First-principles data

compound  symmetry  case  theory  result
tetragonal Co3 Ga2 V1  P4/mmm  (101) surface, film thickness 10.4 Å  r²SCAN  DOS within ~0.2 eV of E_F 0.601 states/eV per atom
triclinic Al1 P1 S3 Se1  P1  As_S (site 2 of 3), 1/18 substitution  GGA-PBEsol  total spin magnetic moment of the cell 1 μB; max. atomic spin moment m_s 0.338 μB